Computed values

At the r2SCAN+rVV10 level, Amm2 BaTiO3(100) on P-3m1 Nd2O2Se(01-11) shows a work per unit area to separate the interface into two free surfaces of 1.50 J m-2, a shortest interfacial contact distance of 1.95 angstrom and an interfacial dipole energy of 0.55 eV.
According to r2SCAN+rVV10, a monoclinic Ga2O3 (100)/ScPO4 (110) junction has a work per unit area to separate the interface into two free surfaces of 0.61 J m-2, a shortest interfacial contact distance of 2.04 angstrom and an interfacial dipole energy of -0.15 eV.
According to r2SCAN+rVV10, MoTeS on MoTe2 has a binding energy Eb of 17.94 meV/Å², a vdW gap width of 3.569 angstrom and an interface dipole potential step of 0.211 eV.
At the r2SCAN with HSE06 band edges level, Pd/AlGaSb2 (110) (remark: this method failed a lab check: a barrier's change between two contacts on one III–V crystal; this method failed a lab check: a barrier's change between two nitrides or other such compounds on Si or Ge) shows an electron injection barrier of 0.47 eV and a hole injection barrier of 0.38 eV.
According to r²SCAN, VNi2Ga/N-terminated diamond (001) has an interface energy of 2.93 J m-2.
According to r²SCAN, amorphous Mg0.6Zr0.4O1.4 on Ga2AsP (remark: a learned potential made the glass; this method failed its lab check) has a dielectric layer mass density of 4.091 g/cm³ and an ion-clamped dielectric constant of the insulator of 3.584.
At the r2SCAN+rVV10 level, a BaF2 (111)/Mo (111) junction (remark: this method missed its lab check) shows a film ε∞,zz (z along the surface normal) of 2.30.
According to r2SCAN+rVV10, monolayer PbI2 on Ti(10-11) (remark: the sheet didn't stay whole) has an unrelaxed W_sep of 3.175 J m-2, a height of the monolayer above the substrate surface of 2.11 angstrom, a WF of the contact of 4.212 eV and a vacuum level with the sheet relative to that without it of 0.715 eV.